DFT results

1. (10-10)-oriented 180° wall in LiTaO3 (R3c), X-type domain wall, biaxial strain +3% (⊥ c): r²SCAN+rVV10 wall width 2ξ of a tanh profile 2.7 Å